Q: What does r²SCAN give for hexagonal VSr3N3 [P63/m, #176]?
A: The enthalpy of formation is -1.09 eV per atom.

Q: What does r2SCAN+rVV10 give for rhombohedral Ce3NaK4S8 [R-3m, #166]?
A: The average QTAIM atomic volume of K is 21.2 Å3, the average QTAIM atomic volume of Na is 9.3 Å3, the average QTAIM atomic volume of Ce is 19.2 Å3 and the average QTAIM atomic volume of S is 34.6 Å3.